* BaPtCl₅ (P4̄m2, no. 115): r2SCAN+D3 calculated density 3.89 g/cm3, E_hull (compound itself excluded from the hull) 80 meV/atom
* Cs₂AgAuCl₆ (I4/mmm, no. 139): r2SCAN+rVV10 calculated density 4.57 g/cm3, E_hull (compound itself excluded from the hull) -16 meV/atom, cohesive energy 3.02 eV atom⁻¹
* Ba2Y5Mg6 (I4/mmm): r2SCAN calculated density 3.48 g/cm3, E_hull (compound itself excluded from the hull) 42 meV/atom, cohesive energy 2.74 eV atom⁻¹, density of states at the Fermi energy 0.93 per eV per atom
* ScZr (Pmma, no. 51): r2SCAN+rVV10 calculated density 4.79 g/cm3, E_hull (compound itself excluded from the hull) 26 meV/atom, cohesive energy 5.08 eV atom⁻¹, density of states at the Fermi energy 1.37 per eV per atom
* CsCuSeO₃ (P2₁/m, no. 11): r2SCAN calculated density 4.50 g/cm3, E_hull (compound itself excluded from the hull) 50 meV/atom, cohesive energy 3.73 eV atom⁻¹
* KThSe₄ (Cmmm, no. 65): r2SCAN+rVV10 calculated density 5.44 g/cm3, E_hull (compound itself excluded from the hull) 96 meV/atom, cohesive energy 4.39 eV atom⁻¹, density of states at the Fermi energy 0.11 per eV per atom
* Pt₂GaAl₃ (Pn3̄m, no. 224): r2SCAN+rVV10 calculated density 8.77 g/cm3, E_hull (compound itself excluded from the hull) 27 meV/atom, cohesive energy 5.27 eV atom⁻¹, density of states at the Fermi energy 0.39 per eV per atom
* KBaScF₆ (Imm2, no. 44): r2SCAN calculated density 3.95 g/cm3, E_hull (compound itself excluded from the hull) 110 meV/atom, cohesive energy 5.26 eV atom⁻¹